Calculated properties

ordered Sr0.5Ca0.5CuP (space group P-3m1, #164), neutral V_{Cu} center, 24-atom host supercell, chemical potentials taken from the elemental phases / PET-OMat-S (machine-learned potential) / formation energy 0.65 eV
TaSn3SSe7 (space group Pm), neutral O interstitial, 24-atom cell, from the pure elements / r2SCAN+D3(BJ)-ATM / formation energy -1.20 eV
CrK3O8 (space group I-42m, #121), neutral O_{i} center, 24-atom host supercell, chemical potentials taken from the elemental phases / r²SCAN / formation energy 1.32 eV
SnCa3 (space group P6_3/mmc, #194), neutral Ca_{Sn} center, 24-atom host supercell, Sn-rich regime / r²SCAN / formation energy 4.90 eV